First-principles data

An In atom (with a share of the trapped electrons; neighbours O at 2.09, 2.22, 2.32 and 2.33 Å; nearest metal Zn at 2.49 Å; 3.37 Å from the defect) at interstitial H (charge -1; as a hydroxyl; nearest metals Ga at 2.3 Å, Zn at 2.5 Å, Zn at 2.6 Å, In at 3.0 Å and Zn at 3.1 Å) in a-InGaZnO4 cooled at a rate of 3 × 10¹² K/s was studied in r2SCAN meta-GGA (remark: not checked against measurements; a learned potential made the glass; it may ionize in a larger cell; metals trap two of the electrons, and in HSE06 such forms are almost never as stable as charge +1; without the cell's charged background, about 0.2 eV higher per unit of positive charge; with the core hole its sign may differ), where its In 1s BE shift (initial state only) vs. mean In BE of the defect-free film equals -0.10 eV and its initial-state contribution to the In 1s binding energy shift, referenced to the same atom with no defect present equals -0.65 eV.
Within r2SCAN meta-GGA, an In atom (bonded to 7 O; 3.66 Å from the defect) at an O vacancy holding one H (charge +1; as H on metal; the missing O was bonded to 3 In and 1 Zn; nearest metals In at 1.9 Å, In at 2.2 Å, In at 2.3 Å, Ga at 3.5 Å and Zn at 3.5 Å) in amorphous multicomponent oxide with In, Ga and Zn cations in a mole ratio of 2:1:1 (remark: not checked against measurements; a learned potential made the glass; includes a lasting rearrangement of the glass; without the cell's charged background, about 0.2 eV higher per unit of positive charge; with the core hole its sign may differ) is found to have an In 1s BE shift (initial state only) vs. mean In BE of the defect-free film of -0.36 eV and an initial-state contribution to the In 1s binding energy shift, referenced to the same atom with no defect present of -0.13 eV.
Within r2SCAN meta-GGA, an In atom (bonded to 5 O and 1 H; to 6 O without the defect; 2.05 Å from the defect) at interstitial H (charge -1; as H on metal; nearest metals In at 1.8 Å, In at 2.0 Å, Ga at 3.3 Å, Ga at 3.4 Å and Ga at 3.5 Å) in indium gallium oxide (amorphous, 3 In per 1 Ga) (remark: not checked against measurements; a learned potential made the glass; usually not the lowest form at this charge; includes a lasting rearrangement of the glass; without the cell's charged background, about 0.2 eV higher per unit of positive charge; with the core hole its sign may differ) is found to have an In 1s BE shift (initial state only) vs. mean In BE of the defect-free film of -0.18 eV and an initial-state contribution to the In 1s binding energy shift, referenced to the same atom with no defect present of 0.37 eV.
An In atom (bonded to 6 O; 2.70 Å from the defect) at interstitial H (charge -1; as a hydroxyl; nearest metals In at 2.3 Å, Zn at 2.4 Å, In at 2.6 Å, In at 2.7 Å and In at 3.4 Å) in amorphous multicomponent oxide with In, Ga and Zn cations in a mole ratio of 4:1:1 was studied in r2SCAN meta-GGA (remark: not checked against measurements; a learned potential made the glass; it may ionize in a larger cell; metals trap two of the electrons, and in HSE06 such forms are almost never as stable as charge +1; includes a lasting rearrangement of the glass; without the cell's charged background, about 0.2 eV higher per unit of positive charge; with the core hole its sign may differ), where its In 1s BE shift (initial state only) vs. mean In BE of the defect-free film equals -0.32 eV and its initial-state contribution to the In 1s binding energy shift, referenced to the same atom with no defect present equals -0.15 eV.
Within r2SCAN meta-GGA, an In atom (bonded to 5 O and 1 H; to 5 O without the defect; 2.04 Å from the defect) at interstitial H (charge -1; as H on metal; nearest metals Ga at 1.8 Å, Zn at 1.9 Å, In at 2.0 Å, Ga at 3.3 Å and Zn at 3.7 Å) in amorphous In-Ga-Zn oxide (In:Ga:Zn = 2:2:1) (remark: not checked against measurements; a learned potential made the glass; usually not the lowest form at this charge; without the cell's charged background, about 0.2 eV higher per unit of positive charge; with the core hole its sign may differ) is found to have an In 1s BE shift (initial state only) vs. mean In BE of the defect-free film of -0.03 eV and an initial-state contribution to the In 1s binding energy shift, referenced to the same atom with no defect present of 0.35 eV.
An In atom (bonded to 5 O; 3.84 Å from the defect) at an O vacancy (charge +2; the missing O was bonded to 2 In, 1 Ga and 1 Zn; nearest metals Zn at 2.1 Å, In at 2.5 Å, In at 2.5 Å, Ga at 2.7 Å and In at 3.5 Å) in amorphous multicomponent oxide with In, Ga and Zn cations in a mole ratio of 3:1:1 was studied in r2SCAN meta-GGA (remark: not checked against measurements; a learned potential made the glass; includes a lasting rearrangement of the glass; without the cell's charged background, about 0.2 eV higher per unit of positive charge; with the core hole its sign may differ), where its In 1s BE shift (initial state only) vs. mean In BE of the defect-free film equals 0.33 eV and its initial-state contribution to the In 1s binding energy shift, referenced to the same atom with no defect present equals 0.14 eV.
An In atom (bonded to 5 O; 2.86 Å from the defect) at an O vacancy holding two H (charge +2; as one H on metal and a hydroxyl; the missing O was bonded to 2 In, 1 Ga and 1 Zn; nearest metals In at 2.0 Å, In at 2.2 Å, Ga at 2.2 Å, Zn at 2.9 Å and Ga at 3.4 Å) in amorphous multicomponent oxide with In, Ga and Zn cations in a mole ratio of 3:1:2 was studied in r2SCAN meta-GGA (remark: not checked against measurements; a learned potential made the glass; without the cell's charged background, about 0.2 eV higher per unit of positive charge; with the core hole its sign may differ), where its In 1s BE shift (initial state only) vs. mean In BE of the defect-free film equals 0.13 eV and its initial-state contribution to the In 1s binding energy shift, referenced to the same atom with no defect present equals 0.19 eV.
Within r2SCAN meta-GGA, an In atom (bonded to 5 O; to 6 O without the defect; 1.91 Å from the defect) at an O vacancy holding one H (charge -1; as H on metal; the missing O was bonded to 4 In; nearest metals In at 1.7 Å, In at 1.9 Å, In at 2.2 Å, In at 3.1 Å and In at 3.7 Å) in amorphous In-Ga-Zn oxide (In:Ga:Zn = 10:1:1) (remark: not checked against measurements; a learned potential made the glass; it may ionize in a larger cell; metals trap two of the electrons, and in HSE06 such forms are almost never as stable as charge +1; without the cell's charged background, about 0.2 eV higher per unit of positive charge; with the core hole its sign may differ) is found to have an In 1s BE shift (initial state only) vs. mean In BE of the defect-free film of 0.19 eV and an initial-state contribution to the In 1s binding energy shift, referenced to the same atom with no defect present of 0.20 eV.
Within r2SCAN meta-GGA, an In atom (bonded to 6 O; to 5 O without the defect; 2.58 Å from the defect) at interstitial H (charge +1; as a hydroxyl; nearest metals In at 2.5 Å, In at 2.6 Å, In at 2.7 Å, In at 2.7 Å and In at 2.7 Å) in In2O3 with an amorphous structure (remark: not checked against measurements; a learned potential made the glass; without the cell's charged background, about 0.2 eV higher per unit of positive charge; with the core hole its sign may differ) is found to have an In 1s BE shift (initial state only) vs. mean In BE of the defect-free film of -0.10 eV and an initial-state contribution to the In 1s binding energy shift, referenced to the same atom with no defect present of -0.21 eV.
Within r2SCAN meta-GGA, an In atom (bonded to 6 O; 3.30 Å from the defect) at interstitial H (charge -1; as H on metal; nearest metals Zn at 1.9 Å, In at 2.0 Å, In at 2.2 Å, Zn at 3.2 Å and Ga at 3.3 Å) in amorphous multicomponent oxide with In, Ga and Zn cations in a mole ratio of 5:1:6 (remark: not checked against measurements; a learned potential made the glass; usually not the lowest form at this charge; without the cell's charged background, about 0.2 eV higher per unit of positive charge; with the core hole its sign may differ) is found to have an In 1s BE shift (initial state only) vs. mean In BE of the defect-free film of -0.30 eV and an initial-state contribution to the In 1s binding energy shift, referenced to the same atom with no defect present of -0.08 eV.
Within r2SCAN meta-GGA, an In atom (bonded to 5 O; 2.65 Å from the defect) at interstitial H (charge +1; as a hydroxyl; nearest metals In at 2.7 Å, Ga at 2.7 Å, In at 2.7 Å, Ga at 2.8 Å and In at 2.9 Å) in indium gallium oxide (amorphous, 1 In per 1 Ga) (remark: not checked against measurements; a learned potential made the glass; includes a lasting rearrangement of the glass; without the cell's charged background, about 0.2 eV higher per unit of positive charge; with the core hole its sign may differ) is found to have an In 1s BE shift (initial state only) vs. mean In BE of the defect-free film of 0.20 eV and an initial-state contribution to the In 1s binding energy shift, referenced to the same atom with no defect present of 0.16 eV.
Within r2SCAN meta-GGA, an In atom (bonded to 5 O; 2.54 Å from the defect) at an O vacancy holding two H (charge +2; as one H on metal and a hydroxyl; the missing O was bonded to 4 In; nearest metals In at 2.1 Å, In at 2.2 Å, In at 2.7 Å, In at 3.1 Å and In at 3.5 Å) in indium zinc oxide (amorphous, 2 In per 1 Zn) (remark: not checked against measurements; a learned potential made the glass; without the cell's charged background, about 0.2 eV higher per unit of positive charge; with the core hole its sign may differ) is found to have an In 1s BE shift (initial state only) vs. mean In BE of the defect-free film of 0.29 eV and an initial-state contribution to the In 1s binding energy shift, referenced to the same atom with no defect present of 0.55 eV.
Within r2SCAN meta-GGA, an In atom (bonded to 5 O; 3.35 Å from the defect) at an O vacancy (charge +2; the missing O was bonded to 2 Ga and 1 Zn; nearest metals Ga at 1.7 Å, Zn at 1.9 Å, Ga at 1.9 Å, Zn at 3.3 Å and In at 3.3 Å) in amorphous multicomponent oxide with In, Ga and Zn cations in a mole ratio of 1:1:2 (remark: not checked against measurements; a learned potential made the glass; the structure isn't a minimum in HSE06; includes a lasting rearrangement of the glass; without the cell's charged background, about 0.2 eV higher per unit of positive charge; with the core hole its sign may differ) is found to have an In 1s BE shift (initial state only) vs. mean In BE of the defect-free film of 0.06 eV and an initial-state contribution to the In 1s binding energy shift, referenced to the same atom with no defect present of 0.02 eV.
Within r2SCAN meta-GGA, an In atom (bonded to 6 O; 3.11 Å from the defect) at interstitial H (charge -1; as H on metal; nearest metals In at 1.8 Å, In at 2.6 Å, In at 2.7 Å, In at 3.0 Å and In at 3.1 Å) in indium zinc oxide (amorphous, 5 In per 1 Zn) (remark: not checked against measurements; a learned potential made the glass; usually not the lowest form at this charge; without the cell's charged background, about 0.2 eV higher per unit of positive charge; with the core hole its sign may differ) is found to have an In 1s BE shift (initial state only) vs. mean In BE of the defect-free film of -0.32 eV and an initial-state contribution to the In 1s binding energy shift, referenced to the same atom with no defect present of 0.09 eV.